Calculated properties

[MACE-MPA-0 (machine-learned potential)] rhombohedral Al2 Co3 Nb3 [R32, rhombohedral]: shear modulus (Hill average) = 38.39 GPa, Young's modulus (Hill average) = 107.9 GPa, elastic constant C11 = 246.2 GPa, elastic constant C12 = 187.8 GPa, elastic constant C13 = 140.4 GPa, elastic constant C33 = 286.4 GPa
[MACE-MPA-0 (machine-learned potential)] Mn3FeHg2Al2 [Fmmm], on the lattice of Mn3FeZn2Al2: shear modulus (Hill average) = 88.24 GPa, Young's modulus (Hill average) = 235.1 GPa, Poisson's ratio (Hill average) = 0.332, longitudinal speed of sound in a polycrystal = 5.747 km/s, transverse speed of sound in a polycrystal = 2.881 km/s, elastic Debye temperature = 407.1 K